Calculated properties

compound	theory	breaking Ni-N bond distance at the TS [angstrom]	abs(ν_imag) at the TS, rigid slab [1/cm]	net Bader charge of the adsorbate at the transition state [e]	ZPE difference between transition state and initial state [eV]
elementary step Ni(CH3N(CH3)CHCH(CH3)O)_ad → Ni_ad + CH3N(CH3)CHCH(CH3)O_ad on silicon-terminated NiSi2(111)	rev-vdW-DF2	3.14	244	-1.50	-0.07